Computed values

1. monoclinic Ti2IrPtSi4 (space group Pm, #6): GGA-PBEsol minimum distance from Ir to its nearest neighbors 2.397 Å, longest Ir–X distance (X = first-shell neighbor) 2.577 Å
2. BaAl2ZrO6 (space group R32): HSE06@PBE calculated direct gap E_g,dir 4.988 eV
3. TiSSe, sheet, on the lattice of MoSSe: r²SCAN ionisation energy 6.06 eV
4. MoReS2Se2 (space group R3m): PBE+D3(BJ) mean atomic volume 18.3 Å³/atom
5. trigonal CoNiCuAl3 (space group P3m1, #156): MACE-MPA-0 (machine-learned potential) heat of formation -0.49 eV atom⁻¹
6. orthorhombic ordered Nb0.5Ta0.5O2 (space group Cmmm, #65), at 2 GPa: SevenNet-0 (machine-learned potential) mean atomic volume 12.0 Å³/atom
7. trigonal ordered Ge0.625Si0.375 (space group P3m1, #156), -0.5% uniaxial strain along [11-20]: PET-OMAD-S (machine-learned potential) strain energy per atom 0.216 meV per atom, axial stress under uniaxial loading (tensile positive) -0.618 GPa
8. monoclinic ordered Sn0.5Si0.5O2 (space group Pc, #7): GLLB-SC calculated direct gap E_g,dir 6.457 eV